Simulation summary

Within DFT-PBEsol, Ge_N (next to 3 Sc and 3 Y) in YSc2N3 in P-3m1 (sublattice concentration 1/12) is found to have a density of states within about 0.4 eV of the Fermi level of 0.182 states/eV per atom.

Ba2Si3Ge in Imm2 was studied in optB88-vdW, where its density of states within about 0.4 eV of the Fermi level equals 0.334 states/eV per atom.

Within SCAN, orthorhombic PtSi in Pnma is found to have a density of states within about 0.4 eV of the Fermi level of 0.244 states/eV per atom.

Within DFT (LDA), CuAl3 in P4/mmm is found to have a density of states within about 0.4 eV of the Fermi level of 0.335 states/eV per atom.

Within DFT-PBEsol, Ga substituting for Ge (next to 1 Ge and 3 Sn) in Ge3Sn in P3m1 (1 in 27) is found to have a density of states within about 0.4 eV of the Fermi level of 0.135 states/eV per atom.

Hf_Zr⁰ in HfZrCN in R3m (28 atoms/cell) was studied in DFT-PBE, where its density of states within about 0.4 eV of the Fermi level equals 0.238 states/eV per atom.

Within DFT-PBEsol, W_Ta in TaPbSe2 in P-6m2 (25% W doping) (remark: doubtful) is found to have a density of states within about 0.4 eV of the Fermi level of 0.249 states/eV per atom.

Within DFT-PBEsol, GaB2As3 in P3m1 is found to have a density of states within about 0.4 eV of the Fermi level of 0.116 states/eV per atom.

Within DFT-PBEsol, V_Ti⁰ (11-fold site) in Ti2PdNiSi4 in Pm (32 atoms/cell) is found to have a density of states within about 0.4 eV of the Fermi level of 0.433 states/eV per atom.

Nb_W⁰ in NbWAlC in P-6m2 (32 atoms/cell) was studied in DFT-PBE, where its density of states within about 0.4 eV of the Fermi level equals 0.434 states/eV per atom.

A neutral Ni-on-Pd antisite in FePdNi2 in P4/mmm (32-atom cell) was studied in DFT-r2SCAN, where its density of states within about 0.4 eV of the Fermi level equals 0.662 states/eV per atom, its spin polarisation near the Fermi level equals -60.17 %, its net spin moment of the cell equals 41.05 μB and its largest spin moment on one atom equals 3.320 μB.

Within DFT-PBEsol, V_O⁰ in cubic perovskite BaMoO3 (40 atoms/cell) is found to have a density of states within about 0.4 eV of the Fermi level of 0.407 states/eV per atom.

Within optB86b-vdW, Pb_Ta in TaVC2 in R-3m (sublattice concentration 1/7) is found to have a density of states within about 0.4 eV of the Fermi level of 0.417 states/eV per atom.

Within DFT-PBE, a sheet of ZrSnS2TeSe (remark: doubtful) is found to have a density of states within about 0.4 eV of the Fermi level of 0.240 states/eV per atom.

Mn2IrGe in F-43m was studied in DFT-r2SCAN, where its density of states within about 0.4 eV of the Fermi level equals 0.879 states/eV per atom, its spin polarisation near the Fermi level equals -46.99 % and its largest spin moment on one atom equals 3.317 μB.

Ba2RuTaO6 in Fm-3m was studied in DFT (LDA), where its density of states within about 0.4 eV of the Fermi level equals 0.369 states/eV per atom and its largest spin moment on one atom equals 0.000 μB.

V_As⁰ in Sb2AsS2 in C2/m (30 atoms/cell) was studied in DFT-r2SCAN, where its density of states within about 0.4 eV of the Fermi level equals 0.134 states/eV per atom.

Cl substituting for Se in ThGeSe in I4/mmm (10% Cl) was studied in DFT-PBEsol, where its density of states within about 0.4 eV of the Fermi level equals 0.258 states/eV per atom.

Al_Si in NiSi in Pmmn (25% Al doping) was studied in LDA (VWN), where its density of states within about 0.4 eV of the Fermi level equals 0.214 states/eV per atom.

Within DFT-PBEsol, O_N (next to 3 Mg and 2 Sn) in MgSnN2 in P-6m2 (sublattice concentration 1/16) is found to have a density of states within about 0.4 eV of the Fermi level of 0.047 states/eV per atom.

Within DFT-PBE, Cd substituting for Li (site 1 of 2) in 9R Li in R-3m (1 in 48) is found to have a density of states within about 0.4 eV of the Fermi level of 0.456 states/eV per atom.

Within DFT-PBE, Nb4BCP2 in P-3m1 is found to have a density of states within about 0.4 eV of the Fermi level of 0.268 states/eV per atom.

Mg14MoGa in Amm2 was studied in AM05, where its density of states within about 0.4 eV of the Fermi level equals 0.543 states/eV per atom.

A sheet of FeCoTe2 (under +0.75% of biaxial strain in its plane) was studied in RPBE (remark: doubtful), where its density of states within about 0.4 eV of the Fermi level equals 0.774 states/eV per atom.